Simulation summary

r²SCAN run on Cr2 Ir3 V1 (Cmmm) finished: average Bader charge of V = 1.28 e, average Bader charge of Cr = 0.94 e, average Bader charge of Ir = -1.06 e
r2SCAN+U run on SrCo2(PO4)2·2H2O (C2/m) finished: average Bader charge of Sr = 1.71 e, average Bader charge of Co = 1.47 e, average Bader charge of H = 0.65 e, average Bader charge of P = 3.86 e, average Bader charge of O = -1.50 e
r²SCAN run on Al5 Zn1 (Cm) finished: average Bader charge of Zn = -0.49 e, average Bader charge of Al = 0.10 e
r²SCAN run on Ca3Mg2Ag3 (P63/mcm) finished: average Bader charge of Ca = 1.27 e, average Bader charge of Mg = 1.28 e, average Bader charge of Ag = -2.10 e
r²SCAN run on B4 Pa1 Ru1 (Cmmm) finished: average Bader charge of Pa = 1.90 e, average Bader charge of Ru = -0.01 e, average Bader charge of B = -0.47 e
r²SCAN run on La5Mg4In (P4/mmm) finished: average Bader charge of La = 0.77 e, average Bader charge of Mg = -0.61 e, average Bader charge of In = -1.40 e
r²SCAN run on Ge1 La2 Pt4 Si3 (P-4m2) finished: average Bader charge of La = 1.64 e, average Bader charge of Pt = -1.41 e, average Bader charge of Ge = 0.32 e, average Bader charge of Si = 0.69 e
r²SCAN run on bismuth copper oxysulfide (BiCuOS) (C222_1) finished: average Bader charge of Bi = 1.80 e, average Bader charge of Cu = 0.36 e, average Bader charge of O = -1.23 e, average Bader charge of S = -0.93 e
r2SCAN+U run on MnPaTiO6 (C2/c) finished: average Bader charge of Mn = 1.87 e, average Bader charge of Pa = 2.95 e, average Bader charge of Ti = 2.34 e, average Bader charge of O = -1.19 e
r2SCAN+rVV10 run on Ce3 Na5 Se8 (R-3m) finished: average Bader charge of Na = 0.86 e, average Bader charge of Ce = 1.86 e, average Bader charge of Se = -1.23 e
r2SCAN+rVV10 run on C12H8Cl2N2 (P2_1/c) finished: average Bader charge of C = 0.07 e, average Bader charge of H = 0.09 e, average Bader charge of N = -0.51 e, average Bader charge of Cl = -0.25 e
r2SCAN+rVV10 run on La2ONAt (C2/m) finished: average Bader charge of La = 1.90 e, average Bader charge of O = -1.36 e, average Bader charge of N = -1.72 e, average Bader charge of At = -0.73 e